We ran DFT-PBEsol on hexagonal Mo₂NZn (0001) in P6₃/mmc and found that its surface energy σ is 1.95 J/m2.
When CsGaS2-mC16 in C2/c is calculated with an optimally tuned hybrid with spin-orbit coupling, the calculated bandgap is 5.35 eV.